DFT results

When lithium replacing niobium (Li$_{\mathrm{Nb}}$) in A15 SnNb$_3$ (1 in every 24 substituted) is calculated with r²SCAN+SOC (remark: doubtful: it includes the strain energy of another functional's geometry), the substitutional energy is 0.52 eV.
We ran rev-vdW-DF2 on rhombohedral Zn$_4$SSe$_2$Te in R3m (remark: doubtful: the gap is so narrow that the bands may be inverted) and found that its effective mass of electrons is 0.07 m_0.